{"formula": "Pa3BrO8", "sg": "C2/m", "case": "(001) surface", "xc": "r2SCAN+rVV10", "VBM depth below vacuum [eV]": 6.57}
{"formula": "Be2SiC2", "sg": "P42/nmc, no. 137", "case": "(102) surface", "xc": "DFT-r2SCAN", "VBM depth below vacuum [eV]": 3.75}
{"formula": "RbYTe4", "sg": "P4/nbm", "case": "(001) surface", "xc": "r2SCAN+rVV10", "VBM depth below vacuum [eV]": 1.29}
{"formula": "NaSnP", "sg": "R-3m", "case": "(0001) surface", "xc": "r2SCAN+rVV10", "VBM depth below vacuum [eV]": 2.81}